formula; space group; theory; theoretical band gap [eV]
TaNb3; P4/mmm; PBE+SOC; 0.00